Simulation summary

hexagonal Hf₅CuSb₃ (P6₃/mcm); r2SCAN; mean Bader atomic volume of hafnium: 15.9 Å^3; mean Bader atomic volume of copper: 17.8 Å^3; mean Bader atomic volume of antimony: 27.7 Å^3